{"formula": "ordered Mo0.5W0.5Si2", "sg": "Cmmm", "xc": "DFT (LDA)", "density of states N(E) averaged over approximately EF ± 0.4 eV [states/eV per atom]": 0.128}